When a Ga atom (bonded to 4 O at 1.81 to 1.90 Å) in InGaZnO4 in a low-density amorphous state at 4.75 g/cm³ (non-defective cell, melt-quench realization 4) is calculated with r2SCAN with semicore states (remark: such values missed their lab check; a learned potential made the glass), the quadrupole coupling C_Q of ⁷¹Ga is 17.0 MHz.